We ran r2SCAN+rVV10 on the (101) surface of orthorhombic (BF3)(PF3) [P2_12_12_1] (remark: perhaps lowered by a distortion) and found that its surface energy σ is 0.1 J/m^2.

We ran r²SCAN on the (11-20) surface of hexagonal Ta2CuZn3 [P6_3/mmc] and found that its surface energy σ is 2.1 J/m^2.

When the (112) surface of In3SbSe2 [I4/mmm] is calculated with r2SCAN+rVV10, the surface energy σ is 0.5 J/m^2.

We ran r2SCAN+rVV10 on the (111) surface of monoclinic BiTeSe3 [P2_1/m] (remark: perhaps lowered by a distortion) and found that its surface energy σ is 0.2 J/m^2.

We ran r²SCAN on the (0001) surface of trigonal Ca3Mg2Cu2Sb4 [P-3m1] and found that its surface energy σ is 0.6 J/m^2.

When the (112) surface of KNbSi2O7 [P4bm] is calculated with r²SCAN (remark: may be polar), the surface energy σ is 1.3 J/m^2.

When the (100) surface of orthorhombic Pb3MoO6 [Pnma] is calculated with r²SCAN, the surface energy σ is 0.2 J/m^2.

When the (0001) surface of CoNi2Si6 [P-3m1] (no spin) is calculated with r²SCAN, the surface energy σ is 1.2 J/m^2.

We ran r²SCAN on the (101) surface of tetragonal RbTaN2 [I-42d] (remark: may be polar) and found that its surface energy σ is 1.5 J/m^2.

When the (301) surface of tetragonal Zn2P2S [I-4m2] is calculated with r²SCAN (remark: perhaps lowered by a distortion), the surface energy σ is 0.7 J/m^2.

We ran r²SCAN on the (103) surface of tetragonal V2Mo3H [I-4m2] and found that its surface energy σ is 2.9 J/m^2.

We ran r²SCAN on the (0001) surface of rhombohedral ScZr7Ru [R3] and found that its surface energy σ is 1.7 J/m^2.